Simulation summary

perovskite-type SrTiO<sub>3</sub> co-doped on the Ti sublattice with 1 Mg and 2 Nb per 4 formula units, lowest-energy configuration found, zero stress, space group P1, pseudocubic axes with a ≤ b ≤ c / LDA (remark: not checked against measurements) / unit cell parameter a: 3.910 Å / b-axis length: 3.920 Å / lattice constant c: 3.929 Å / unit-cell volume per formula unit (V/Z): 60.23 Å³ / mean metal–anion–metal bridging angle between octahedra: 164.0 degrees / max. cell-angle deviation from 90°: 0.2 degrees
low quartz (silica), (C<sub>Si</sub> + H<sub>i</sub>) complex, charge -1, atom: C with 1 H at 1.09 Å and 3 O at 1.40 to 1.41 Å, part of the defect / r2SCAN ΔSCF (remark: such values missed their lab check) / C 1s binding energy minus that of carbon substituting for silicon in charge state 0: -3.92 eV / C 1s BE shift due to initial-state effects, relative to the C-on-Si defect at q = 0: -3.92 eV / final-state contribution to the C 1s core-level shift relative to C on the Si site in charge state 0: 0.00 eV
tetragonal P42/nmc phase of Hf<sub>0.5</sub>Zr<sub>0.5</sub>O<sub>2</sub> with Gd (6.25% of cation sites) and Ge (3.12% of cation sites), charge-balanced by vacancies on 1.56% of the O sublattice, fully relaxed Zr<sub>15</sub>Hf<sub>14</sub>Gd<sub>2</sub>GeO<sub>63</sub> supercell, one special quasi-random structure / r2SCAN+rVV10 / effective coordination number of germanium: 4.0 / average bond distance of Ge to its bonded neighbors: 1.786 Å / effective coordination number of oxygen: 3.3 / average bond distance of O to its bonded neighbors: 2.133 Å
amorphous oxide with a metal composition of In:Ga:Zn = 1:3:6, O atom (of a hydroxyl; neighbours Zn at 2.04 Å (which has 5 O), Zn at 2.09 Å (4 O), In at 2.15 Å (6 O); H at 1.028 Å; 1.03 Å from the defect) at interstitial H (charge +1; as a hydroxyl; nearest metals Zn at 2.5 Å, Zn at 2.7 Å, In at 2.7 Å, Zn at 2.7 Å and Ga at 2.8 Å) / r2SCAN with half a core hole (remark: such values missed their lab check; a learned potential made the glass; includes a lasting rearrangement of the glass) / defect-induced shift of the same atom's O K-edge onset: 1.04 eV / O K-edge XAS spectral centroid relative to that of the same atom in the absence of the defect: 1.40 eV
Mg solute at the Cu Σ5(310)[001] STGB (fcc), substitutional at Cu site, 4.95 solute atoms/nm² / r²SCAN / min. Mg-Cu interatomic distance, d<sub>min</sub>: 2.65 Å / Mg solute Bader net charge: 1.60 e / expansion normal to the boundary relative to the clean boundary: 0.21 Å
the gas-phase reaction SnCl3(OEt) → SnCl3 + OEt / PBE0-D3(BJ) (remark: not checked against measurements) / DH_298 (bond dissociation enthalpy): 279.5 kJ/mol / reaction entropy at 298 K and 1 bar: 185 J/(mol K)
Cu solute at the Al Σ5(210)[001] STGB (fcc), interstitial, 1.12 solute atoms/nm² / LAK + Landauer transport (remark: the same calculation in r2SCAN missed its lab check on pure metals' clean boundaries; may not be converged) / ΔRA relative to the clean boundary: -0.005 fΩ m² / resistance–area product (RA): 0.444 fΩ m² / mean electron reflection probability: 38.1 % / Landauer–Büttiker conductance per unit area: 0.8569 ×10¹⁵ S/m²
diamond cubic Si (Fd-3m), Ti migration by the interstitial mechanism, path: the lowest for long-range travel, charge 0 / HSE06 (remark: an unconfirmed saddle; the same calculation in r2SCAN missed its lab check) / migration volume (positive if pressure raises the barrier): 10.3 Å³ / strain derivative of the migration barrier for biaxial strain in the (001) plane (tensile positive), minimum over orientations: -97 meV/% / biaxial strain sensitivity of the activation energy for migration, (001) plane, tension positive, signed maximum over orientations: -43 meV/% / lowest (signed) strain coefficient of the migration energy among orientations, under uniaxial tension along [110]: -104 meV/% / highest change in migration barrier per unit tensile strain over all orientations, uniaxial stress along [110]: 13 meV/%
aqueous oxidation of the Si-C bond of Si(OSiH3)3-CH3 (a cluster model of a low-k organosilicate) by H2O2 with F⁻, stepwise oxidation by 1 molar preassociated etchant with 3 added explicit waters / ωB97M-V/SMD//B3LYP-D4 (remark: this method missed its lab check; the change with temperature is unreliable) / free energy of activation ΔG<sub>act</sub> (80 °C, max. rise from reactants or any prior minimum): 169.3 kJ/mol / log10(k<sub>Eyring</sub>/s⁻¹) per bond at 80 °C with 1 mol/L pre-associated etchant: -12.2
single Cr atom on free-standing ML 1H-WS<sub>2</sub> with a pair of nearest-neighbour vacant S columns, transition state for permeation through the layer / r2SCAN+rVV10 (remark: a lower path may be missing) / E<sub>def</sub> of the sheet: 2.75 eV
gaseous SbCl2Br, name: bromodichloroantimony / ωB97M-V//ωB97X-D3(BJ) / Sb-centred 5p character of the orbital holding the additional electron in the structurally relaxed anion: 75 % / Cl-centred 3p character of the orbital holding the additional electron in the structurally relaxed anion: 14 % / Br-centred 4p character of the orbital holding the additional electron in the structurally relaxed anion: 9 % / r<sub>rms</sub> of the extra electron's orbital in the relaxed anion: 2.0 Å
NH<sub>3</sub>* → NH<sub>2</sub>* + H* on Mo(110) precovered with 12.5 NH/nm², surface cell area 1.12 nm² / r2SCAN+rVV10//rev-vdW-DF2 (remark: not checked against measurements) / surface reaction energy ΔE, each adsorbate in its own cell: -0.50 eV